DFT results

Calculations on hexagonal epsilon-NbN with DFT (r2SCAN) yield a formation energy from the elements of -1.09 eV atom⁻¹. In the lab, NbN (phase not stated) shows a formation enthalpy of -237.42 kJ/mol (298 K). Calculations on arsenopyrite-type FeAsSe with DFT (r2SCAN) yield a formation energy from the elements of -0.20 eV atom⁻¹. With DFT (r2SCAN), we obtain for Ba2NbO(PO4)2F in P21 a formation energy from the elements of -3.06 eV atom⁻¹. Calculations on pseudocubic Si3P4 in P-43m with DFT (r2SCAN) yield a formation energy from the elements of -0.14 eV atom⁻¹.